Crystal, System, Functional, Remark, Result
Ga-Zn-O in the amorphous phase (Ga:Zn at. ratio 1:2), "O atom (bonded to 3 Ga; 3.90 Å from the defect) at an O vacancy holding two H (charge +2; as one H on metal and a hydroxyl; the missing O was bonded to 1 Ga and 3 Zn; nearest metals Ga at 1.9 Å, Zn at 1.9 Å, Zn at 2.1 Å, Zn at 2.8 Å and Zn at 3.3 Å)", r2SCAN, such values missed their lab check; a learned potential made the glass, quadrupole coupling C_Q of ¹⁷O 4.71 MHz; field-gradient asymmetry η 0.51
amorphous phase of InGaZnO4 (3 K/ps quench), "O atom (bonded to 1 In and 2 Ga; 2.73 Å from the defect) at an O vacancy (charge +2; the missing O was bonded to 2 In and 1 Zn; nearest metals In at 2.2 Å, Zn at 2.5 Å, Ga at 2.9 Å, In at 3.4 Å and Zn at 3.5 Å)", r2SCAN, such values missed their lab check; a learned potential made the glass, quadrupole coupling C_Q of ¹⁷O 5.60 MHz; field-gradient asymmetry η 0.27
amorphous In-Ga-Zn-O (In:Ga:Zn = 5:1:6), "O atom (bonded to 1 In and 3 Zn; 3.79 Å from the defect) at interstitial H (charge -1; as H on metal; nearest metals Zn at 1.6 Å, Zn at 1.7 Å, In at 2.7 Å, In at 3.4 Å and Ga at 3.6 Å)", r2SCAN, such values missed their lab check; a learned potential made the glass; usually not the lowest form at this charge; includes a lasting rearrangement of the glass, quadrupole coupling C_Q of ¹⁷O -1.87 MHz; field-gradient asymmetry η 0.71
amorphous In-Ga-Zn oxide (In:Ga:Zn = 1:1:4), "O atom (bonded to 4 Zn; 3.74 Å from the defect) at an O vacancy (charge +2; the missing O was bonded to 2 Ga and 1 Zn; nearest metals Zn at 2.6 Å, Ga at 3.0 Å, Zn at 3.1 Å, Ga at 3.1 Å and In at 3.1 Å)", HSE06 on r²SCAN geometries, such values missed their lab check; a learned potential made the glass; includes a lasting rearrangement of the glass, quadrupole coupling C_Q of ¹⁷O 1.60 MHz
In-Zn-O in the amorphous phase (In:Zn at. ratio 1:3), "O atom (bonded to 4 Zn; 1.93 Å from the defect) at interstitial H (charge +1; as a hydroxyl; nearest metals Zn at 2.5 Å, Zn at 2.5 Å, Zn at 2.6 Å, Zn at 2.6 Å and Zn at 2.6 Å)", LAK on r²SCAN geometries, such values missed their lab check; a learned potential made the glass; includes a lasting rearrangement of the glass, quadrupole coupling C_Q of ¹⁷O 2.56 MHz
amorphous In-Ga-Zn-O (In:Ga:Zn = 2:1:3), "O atom (bonded to 2 In and 2 Zn at 2.13 to 2.25 Å), defect-free quenched configuration #2", LAK on r²SCAN geometries, such values missed their lab check; a learned potential made the glass, quadrupole coupling C_Q of ¹⁷O 2.85 MHz
amorphous In-Ga-Zn-O (In:Ga:Zn = 4:1:1), "O atom (bonded to 2 In, 1 Ga and 1 Zn; 3.68 Å from the defect) at an O vacancy holding one H (charge -1; as H on metal; the missing O was bonded to 3 In and 1 Ga; nearest metals In at 1.6 Å, In at 1.7 Å, In at 2.5 Å, In at 3.3 Å and In at 3.4 Å)", LAK on r²SCAN geometries, "such values missed their lab check; a learned potential made the glass; it may ionize in a larger cell; metals trap two of the electrons, and in HSE06 such forms are almost never as stable as charge +1", quadrupole coupling C_Q of ¹⁷O 4.29 MHz
amorphous Ga2O3, "O atom (bonded to 3 Ga at 1.87 to 1.88 Å), defect-free quenched configuration #4", HSE06 on r²SCAN geometries, such values missed their lab check; a learned potential made the glass, quadrupole coupling C_Q of ¹⁷O 6.42 MHz
amorphous In-Ga oxide (In:Ga = 1:5), "O atom (bonded to 3 Ga; 2.80 Å from the defect) at interstitial H (charge -1; as H on metal; nearest metals Ga at 1.5 Å, Ga at 2.8 Å, Ga at 3.1 Å, Ga at 3.3 Å and In at 3.4 Å)", LAK on r²SCAN geometries, such values missed their lab check; a learned potential made the glass; usually not the lowest form at this charge, quadrupole coupling C_Q of ¹⁷O 4.83 MHz
Ga-Zn-O in the amorphous phase (Ga:Zn at. ratio 1:1), "O atom (bonded to 2 Ga and 1 Zn at 1.85 to 1.96 Å), defect-free quenched configuration #2", r2SCAN, such values missed their lab check; a learned potential made the glass, quadrupole coupling C_Q of ¹⁷O 4.65 MHz; field-gradient asymmetry η 0.45
In-Zn-O in the amorphous phase (In:Zn at. ratio 2:1), "O atom (bonded to 2 In and 2 Zn; 2.78 Å from the defect) at interstitial H (charge -1; as a hydroxyl; nearest metals Zn at 2.2 Å, In at 2.6 Å, Zn at 2.9 Å, In at 3.1 Å and In at 3.1 Å)", LAK on r²SCAN geometries, "such values missed their lab check; a learned potential made the glass; the structure isn't a minimum in HSE06; it may ionize in a larger cell; metals trap two of the electrons, and in HSE06 such forms are almost never as stable as charge +1; includes a lasting rearrangement of the glass; the sign means little, as η is near 1", quadrupole coupling C_Q of ¹⁷O 1.36 MHz
amorphous In-Ga-Zn oxide (In:Ga:Zn = 2:2:1), "O atom (bonded to 2 In and 1 Ga at 1.84 to 2.14 Å), defect-free, quenched sample 8", r²SCAN with semicore states, such values missed their lab check; a learned potential made the glass, quadrupole coupling C_Q of ¹⁷O 5.16 MHz
amorphous In-Ga-Zn oxide (In:Ga:Zn = 1:1:2), "O atom (bonded to 1 Ga and 3 Zn at 1.95 to 2.01 Å), defect-free, quenched sample 1", LAK on r²SCAN geometries, such values missed their lab check; a learned potential made the glass, quadrupole coupling C_Q of ¹⁷O 2.35 MHz
In-Ga-O in the amorphous phase (In:Ga at. ratio 1:2), "O atom (bonded to 3 Ga; 3.39 Å from the defect) at interstitial H (charge -1; as H on metal; nearest metals In at 1.9 Å, In at 1.9 Å, Ga at 2.7 Å, Ga at 2.8 Å and Ga at 3.3 Å)", HSE06 on r²SCAN geometries, such values missed their lab check; a learned potential made the glass; usually not the lowest form at this charge, quadrupole coupling C_Q of ¹⁷O 5.37 MHz
In-Ga-O in the amorphous phase (In:Ga at. ratio 1:1), "O atom (bonded to 3 In and 1 Ga; 3.36 Å from the defect) at interstitial H (charge +1; as a hydroxyl; nearest metals In at 2.6 Å, In at 2.7 Å, In at 2.7 Å, In at 3.0 Å and Ga at 3.0 Å)", HSE06 on r²SCAN geometries, such values missed their lab check; a learned potential made the glass; includes a lasting rearrangement of the glass, quadrupole coupling C_Q of ¹⁷O 3.43 MHz
amorphous In-Ga-Zn oxide (In:Ga:Zn = 3:1:2), "O atom (bonded to 2 In and 1 Zn at 1.89 to 2.17 Å), defect-free, quenched sample 2", r2SCAN, such values missed their lab check; a learned potential made the glass, quadrupole coupling C_Q of ¹⁷O 4.86 MHz; field-gradient asymmetry η 0.71